| Crystal | Space group | System | Functional | Remark | Result |
|---|---|---|---|---|---|
| Y$_2$Te$_3$ | Fddd | (001)-oriented surface, 12.9 Å thick film | AM05 | - | E$_{vac}$ − E$_{CBM}$ 3.74 eV |
| Sr$_3$CaS$_4$ | P4/mmm | (110)-oriented surface, 8.8 Å thick film | DFT (PBEsol) | - | E$_{vac}$ − E$_{CBM}$ 2.20 eV |
| La2PdNi4Sb3 | P-4m2 | neutral Sb vacancy (5-fold site), 30-atom cell | DFT (PBEsol) | - | electronic density of states near the Fermi level (within about 0.4 eV) 0.723 states/eV per atom |
| Ir$_7$Zn | Fm$\bar{3}$m | neutral iridium-on-zinc antisite defect, Ir-rich environment, 32 atoms per supercell | DFT (PBEsol) | doubtful | ΔE$_f$ 0.16 eV |